Simulation summary

With PBE0@PBE, we obtain for alpha-SnS a computed energy band gap of 2.00 eV. Experiment gives SnS (Pnma) a band gap of 1.1 eV (orthorhombic, approximate).

Calculations on NbVAsP (space group Imm2) with SevenNet-0 (machine-learned potential) yield an enthalpy of formation of -0.65 eV per atom.

Calculations on a neutral Si vacancy (6-fold site) in Ge3Si3N8 (space group Imm2) (28-atom cell) with r2SCAN (remark: doubtful: the cell, or its vacuum, may be too small for this result) yield an average displacement of first-nearest-neighbor atoms away from the defect site of 0.378 angstrom and a maximum atomic displacement in the host lattice of 0.639 angstrom.

Calculations on a neutral Pt-on-Ge antisite in Pt4GeSi (space group C2/m) (24-atom cell, from the pure elements) with SevenNet-0 (machine-learned potential) (remark: doubtful) yield a defect formation enthalpy ΔHf of 1.99 eV.

Calculations on MgCdZn2O4 (space group Pm) with MACE-MPA-0 (machine-learned potential) yield a mean atomic volume of 13.4 Å³ per atom.

With optB88-vdW, we obtain for Pt10In2AsP (space group Pmmm) a D(E) averaged from about 0.4 eV below to about 0.4 eV above EF of 0.228 states/eV per atom.

With PW91, we obtain for orthorhombic Mo2C a D(E) averaged from about 0.4 eV below to about 0.4 eV above EF of 0.561 states/eV per atom.

Calculations on O substituting for P in B4P3N (space group P-43m) (1 in 12) with SevenNet-0 (machine-learned potential) yield a substitution energy E_sub of -0.04 eV.